Computed values

At the HSE06 level, a vacancy of Ge in diamond-cubic Ge (space group Fd-3m) (at the measured lattice, charge -2, spin 1, about C3v symmetry, nucleus: Ge with 4 Ge at 2.45 to 2.46 Å, 4.27 Å from the atom with the most spin, mean of 3 alike) (remark: the ground state is unsure; probably depends on the cell's size; sensitive to the k-mesh; the isotropic part lacks core polarization) shows a ⁷³Ge hyperfine principal value A1 (ordered by increasing magnitude) of -1.97 MHz, a germanium-73 hyperfine tensor eigenvalue with the middle absolute value of -2.04 MHz and a principal ⁷³Ge HFCC of greatest magnitude of -4.17 MHz.